ZrSiN2O in Cc
functional: PBEsol
volume: 15.3 Å³/atom

double perovskite Cs2CuBiCl6 in Fm-3m
functional: SevenNet-l3i5 (machine-learned potential)
volume: 29.9 Å³/atom

Rb6MnO4 in P63mc
functional: PET-OMat-S (machine-learned potential)
remark: not the ground state
volume: 23.0 Å³/atom

ordered NbW0.5Mo0.5 in Pmm2, under biaxial strain of +1% in the (001) plane
functional: PBE
volume: 17.1 Å³/atom